Compound; Space group; Case; Method; Isotropic ¹⁷O hyperfine coupling a [MHz]; Axial ¹⁷O hyperfine coupling b (A∥ = a + 2b) [MHz]; Net spin on the atom (in its Voronoi cell) [electrons]
monoclinic hafnium oxide; No. 14; S–Nb complex (S_O–Nb_Hf), charge -1, spin 1, on the O site with 3 Hf at a mean 2.08 Å, about C1 symmetry, nucleus: O with 2 Hf at 2.02 to 2.05 Å and 1 Nb at 2.16 Å, 2.16 Å from the atom with the most spin; PBEsol on HSE06 geometries; 2.04; -1.38; 0.061